{"formula": "SnAlPd2", "sg": "#123", "xc": "DFT-r2SCAN", "hyperbolic bandwidth [eV]": 0.00, "average interband ε₂ between 800 and 2500 nm": 31}
{"formula": "ordered Cs1.5Rb1.5Bi", "sg": "#156", "xc": "r2SCAN+rVV10", "E_form [eV per atom]": -0.50}